According to MACE-MPA-0 (machine-learned potential), PbGe (space group P3m1) (on the lattice of SnGe) (remark: without LO-TO splitting) has a highest zone-center phonon of 254 cm⁻¹. According to PET-OMAD-S (machine-learned potential), ScInS2 (space group P63/mmc) has a shear modulus (Hill average) of 30.63 GPa, a Young's modulus (Hill average) of 76.96 GPa, an energy relative to the R3m structure of -14.33 meV/atom, a Poisson's ratio (Hill average) of 0.256, a longitudinal speed of sound in a polycrystal of 4.643 km/s and a transverse speed of sound in a polycrystal of 2.658 km/s. At the PBEsol+DMFT level, Li3RhO4 (space group Cmmm) (-2% biaxial strain in the (010) plane) shows a largest lasting moment of a d shell in the paramagnet of 0.983 μB and a largest instantaneous moment of a d shell of 1.649 μB. According to sX-LDA, ordered Cd0.5Hg0.5Se (space group Cm) has a volume of 28.3 Å³ per atom. According to HSE06, Ca3BBiO3 (space group P63/mmc) (on the lattice of Ca3BSbO3) has a theoretical band gap of 2.69 eV. At the PBEsol level, Sc4SbGaN2 (space group P-6m2) shows a theoretical band gap of 0.00 eV. At the MACE-MPA-0 (machine-learned potential) level, Cs4TlBr5 (space group I4) (+1% biaxial strain in the (001) plane, other dimensions held) shows an energy relative to the unstrained cell of 0.753 meV/atom and a mean in-plane stress, positive in tension of 0.242 GPa. At the MS-PBEl level, YScIn2N4 (space group P4/mmm) (+2.4% biaxial strain in the (001) plane) shows a volume of 13.6 Å³ per atom. At the PET-OMat-S (machine-learned potential) level, CaMg2Al2Se6 (space group P1) (remark: doubtful: the cell and its end members may not have kept one structure) shows an energy of mixing from Mg3Al2Se6 and Ca3Al2Se6 in the R3 structure of 16.09 meV/atom. At the PBEsol level, La2InSi (space group P4/mmm) (on the lattice of La2InGa) shows a resistivity times mean free path, ρλ (along c) of 20.48 10⁻¹⁶ Ω m². According to r2SCAN, NbTa2Mo (space group Fm-3m) has a phonon-limited resistivity at 300 K of 11.4 μΩ cm. According to HSE06, ordered PtIn0.2Al0.8 (space group P4/mmm) has a lowest optical phonon at the zone centre (negative if imaginary) of 18.47 cm⁻¹. According to HSE06, GaBiS2 (space group P2/c) has a volume of 22.5 Å³ per atom. At the PET-OMAD-S (machine-learned potential) level, NaPbIrH6 (space group P3m1) shows a volume of 11.2 Å³ per atom. At the r2SCAN level, CaCuF4 (space group P21/c) shows a theoretical band gap of 1.75 eV. At the r2SCAN level, LiYPtPb (space group F-43m) shows a theoretical band gap of 0.31 eV. At the SevenNet-0 (machine-learned potential) level, CoPt4 (space group I4/m) shows a volume of 15.0 Å³ per atom. At the PET-OMat-S+D3(BJ) (machine-learned potential) level, HfGe2Si3N8 (space group R-3m) (remark: without LO-TO splitting) shows a highest zone-center phonon of 889 cm⁻¹. At the EAM (force field) level, TaPt (space group P4/nmm) (-1.5% biaxial strain in the (100) plane) shows a volume of 17.1 Å³ per atom. At the r2SCAN+D3(BJ)-ATM+SOC level, Cs2CaCl2I2 (space group I4/mmm) shows a volume of 40.3 Å³ per atom. According to MACE-MPA-0 (machine-learned potential), InScAl3N5 (space group R3m) (+2.4% uniaxial strain along [0001], other dimensions held) has an energy relative to the unstrained cell of 6.859 meV/atom and a uniaxial stress, positive in tension of 7.258 GPa. At the LAK level, Nb3Te (space group Pm-3n) shows a volume of 19.2 Å³ per atom. At the PBEsol level, ScCo3B (space group Pm-3m) shows a theoretical band gap of 0.00 eV. At the HSEsol level, CaZrPt2 (space group P4/mmm) shows a theoretical band gap of 0.00 eV. At the MACE-MPA-0 (machine-learned potential) level, In2Al2SbAs3 (space group P-4m2) (-0.75% uniaxial strain along [001]) shows a lowest optical phonon at the zone centre (negative if imaginary) of 43.42 cm⁻¹. At the PBEsol level, Mg3In (space group P63/mmc) (on the lattice of Ti3In) shows a phonon-limited resistivity at 300 K of 5.9 μΩ cm. According to r2SCAN, In3Ga3Al2P8 (space group R3m) has a volume of 22.3 Å³ per atom. At the PBEsol level, TiNb4 (space group C2/m) shows a bulk modulus of 169 GPa. At the r2SCAN level, Y3RuNi2 (space group P4/mmm) shows a lowest optical phonon at the zone centre (negative if imaginary) of 66.53 cm⁻¹. According to r2SCAN+D3(BJ), TiNbSe4 (space group P2/m) (+2% biaxial strain in the (001) plane) has a theoretical band gap of 0.00 eV. According to mBEEF, K2Li2SeTe (space group P4mm) (+2.4% uniaxial strain along [110]) has a volume of 27.4 Å³ per atom. According to PBEsol, Sr3Sc2Cu2O5Te2 (space group I4/mmm) has a theoretical smallest direct gap of 1.723 eV.